First-principles data

With optB86b-vdW on r2SCAN geometries, we obtain for lanthanum diffusion via vacancies in Ru2Al3 (I4/mmm) (substitutional on the Ru site, paired with V_Ru) (remark: the same calculation in r2SCAN missed its lab check) a diffusion activation energy at constant vacancy concentration of 2.22 eV.
With PBEsol on r2SCAN geometries, we obtain for scandium diffusion via vacancies in CuAl2 (I4/mcm) (substitutional on the Al site, paired with V_Al) (remark: the same calculation in r2SCAN missed its lab check; an upper bound) a diffusion activation energy at constant vacancy concentration of 0.51 eV.